Computed values

compound	space group	case	theory	magnetic moment per atom [μB/atom]
Ti2CoAl5	P4/mmm	at 1.5 GPa	LDA+SOC	0.04